{"formula": "ordered Hf0.75Ti0.25O2", "sg": "Pm, #6", "case": "P at the O position (site 4 of 8), 1 out of 32", "xc": "r²SCAN+D3(BJ)", "net spin magnetisation per cell [Bohr magnetons]": 1, "maximum local spin moment [Bohr magnetons]": 0.350}
{"formula": "MgV2HfO6", "sg": "R3, #146", "case": "Ta at the Hf position, 1 out of 4", "xc": "r²SCAN+D3(BJ)", "net spin magnetisation per cell [Bohr magnetons]": 17, "maximum local spin moment [Bohr magnetons]": 1.789}
{"formula": "PtV2Te6", "case": "neutral Pt-on-vanadium antisite in a sheet, 27-atom simulation cell", "xc": "MS-B86bl", "remark": "doubtful", "net spin magnetisation per cell [Bohr magnetons]": 6.982}
{"formula": "molybdenite (MoS2)", "sg": "P63/mmc, #194", "case": "Cu at the Mo position, with 12.5% copper", "xc": "DFT (LDA)", "remark": "doubtful", "net spin magnetisation per cell [Bohr magnetons]": 0.247, "maximum local spin moment [Bohr magnetons]": 0.049}
{"formula": "Mg2Cd5Te7", "sg": "R3m, #160", "case": "Sb at the Te position (site 6 of 7), 1 out of 21", "xc": "DFT-r2SCAN", "remark": "doubtful: the moment doesn't fit the electron count, so bands are partly filled on this k-mesh", "net spin magnetisation per cell [Bohr magnetons]": 0.556, "maximum local spin moment [Bohr magnetons]": 0.123}
{"formula": "ScIn3Al4N8", "sg": "P3m1, #156", "case": "Cd at the Al position (site 2 of 4), with 25% cadmium", "xc": "DFT-PBEsol", "remark": "doubtful: the cell isn't fully relaxed", "net spin magnetisation per cell [Bohr magnetons]": 0.436, "maximum local spin moment [Bohr magnetons]": 0.238}
{"formula": "VSe", "sg": "Cmcm, #63", "case": "Co at the vanadium position, 1 out of 16", "xc": "mBEEF", "net spin magnetisation per cell [Bohr magnetons]": 0.000, "maximum local spin moment [Bohr magnetons]": 2.543}
{"formula": "Pt7Ag5", "sg": "Cm", "case": "Fe substituting for Pt (site 5 of 7), 1 in 21", "xc": "DFT-r2SCAN", "remark": "doubtful", "net spin magnetisation per cell [Bohr magnetons]": 5.644}